[HSE06] beta-gallium(III) oxide, Tc at the Ga position, charge +2, spin 1, on the Ga site with 6 O at a mean 2.00 Å, about C1 symmetry, nucleus: Ga with 6 O at 1.91 to 2.18 Å, 3.17 Å from the atom with the most spin (remark: the isotropic part lacks core polarization): ⁶⁹Ga principal hyperfine coupling constant (smallest in magnitude) = 28.1 MHz, gallium-69 hyperfine parameter along the principal axis of second-strongest coupling = 28.3 MHz, largest-magnitude principal value of the ⁶⁹Ga hyperfine tensor = 32.7 MHz
[HSE06] alpha-gallium mononitride, Be(Ga)-Be(Ga), charge -1, spin 1/2, about Cs symmetry, nucleus: Ga with 4 N at 1.93 to 1.98 Å, 2.88 Å from the atom with the most spin (remark: the isotropic part lacks core polarization): ⁶⁹Ga principal hyperfine coupling constant (smallest in magnitude) = -7.25 MHz, gallium-69 hyperfine parameter along the principal axis of second-strongest coupling = -7.97 MHz, largest-magnitude principal value of the ⁶⁹Ga hyperfine tensor = -8.12 MHz